As measured, AlAs (cubic, F-43m) has a band gap of 2.16 eV (indirect). At the GW (G0W0@r2SCAN) level, WZ aluminum arsenide shows a computed band gap E_g of 2.57 eV.
At the r2SCAN level, ordered LuTe₀.₅S₀.₅ (R3̄m) shows a density ρ of 9.146 g/cm^3, an average nearest-neighbour interatomic distance of 2.762 Å, a lattice parameter along the a axis of 3.986 Å, a c-axis lattice parameter of 20.17 Å and an average Lu-site bond length (3 nearest neighbors) of 2.661 Å.
According to vdW-DF2, KSrBi (P4/nmm) has a maximum zone-centre phonon frequency ω_max of the modelled cell of 142.1 cm-1.
At the SOGGA11 level, Sc₃Sb₂S (Immm) shows a density of states within about 0.2 eV of the Fermi energy of 0.382 states/eV per atom.
According to r2SCAN, KN3 (P4/mmm) has an effective mass of electrons of 0.71 m0.
At the r2SCAN+D4 level, KRbAsOF₅ (Imm2) (remark: doubtful) shows a hole conductivity effective mass (directional harmonic mean) of 3.444 m0.
At the PBEsol level, SrSnN₂O₈ (C2/m) shows an average volume per atom of 11.7 A^3/atom.
According to r2SCAN, Sc₂GaN₃ (P3̄m1) (+1% biaxial strain in the (0001) plane) has a computed minimum direct band gap of 2.430 eV.
According to r2SCAN, RuCu (Amm2) has a density ρ of 10.82 g/cm^3, an average nearest-neighbour interatomic distance of 2.578 Å, a lattice parameter along the a axis of 4.253 Å, a b of 7.789 Å, a c-axis lattice parameter of 4.575 Å and an average Ru-site bond length (12 nearest neighbors) of 2.616 Å.
According to r2SCAN0, Li2YAlSe2S2 (C2) has an average volume per atom of 23.7 A^3/atom.
According to vdW-DF, TaBiO₅ (C2/c) has an effective mass of electrons of 1.57 m0.
According to r2SCAN+rVV10, ordered Hf₃Te₀.₅Se₁.₅ (Amm2) (on the lattice of Ti6TeSe3) has a computed band gap E_g of 0.00 eV.